First-principles data

GFN1-xTB (tight binding) predicts that InGa2P3 (space group Cm) (+0.75% uniaxial strain along [100]) has an E$_{strained}$ − E$_{unstrained}$ of 0.381 meV atom⁻¹ and a uniaxial normal stress (compression negative) of 0.695 GPa.

rigid-ion Morse (force field) gives MnO$_{3}$Zr (space group R$\bar{3}$) (under uniaxial strain of -0.8% in the [1$\bar{1}$00] direction) an E$_{strained}$ − E$_{unstrained}$ of 0.488 meV atom⁻¹ and a uniaxial normal stress (compression negative) of -1.527 GPa.

MACE-MPA-0 (machine-learned potential) predicts that SnSiO4 (space group C2) (+2% uniaxial strain along [001]) has an E$_{strained}$ − E$_{unstrained}$ of 1.023 meV atom⁻¹ and a uniaxial normal stress (compression negative) of 0.893 GPa.

SevenNet-0 (machine-learned potential) gives lead zirconate titanate 50/50 (Pb$_{2}$ZrTiO$_{6}$) (space group Pmm2) (under uniaxial strain of -3% in the [010] direction) an E$_{strained}$ − E$_{unstrained}$ of 4.627 meV atom⁻¹ and a uniaxial normal stress (compression negative) of -3.095 GPa.